Calculated properties

MACE-MPA-0 (machine-learned potential) gives the (010) surface of Hf4ZrN5 (space group Immm) (6.8 Å film) an E_surf of 1.43 J/m².